According to HSE06, a pair made of Ti on the Al site and Ga on the Al site in wurtzite aluminum nitride (P63mc) (charge 0, spin 1/2, about C1 symmetry, nucleus: Al with 4 N at 1.87 to 1.90 Å, 3.15 Å from the atom with the most spin) (remark: the isotropic part lacks core polarization) has an isotropic component of the aluminum-27 hyperfine interaction of 13.2 MHz and a ²⁷Al anisotropic hyperfine constant b (A∥ = a + 2b) of 1.15 MHz.
At the DD-PBE0 on HSE06 geometries level, Ni on the Al site in α-aluminium oxide (R-3c) (charge -1, spin 1, about C3 symmetry, nucleus: Al with 6 O at 1.81 to 1.99 Å, 3.21 Å from the atom with the most spin, mean of 3 alike) (remark: the isotropic part lacks core polarization) shows an isotropic component of the aluminum-27 hyperfine interaction of -0.75 MHz and a ²⁷Al anisotropic hyperfine constant b (A∥ = a + 2b) of 0.54 MHz.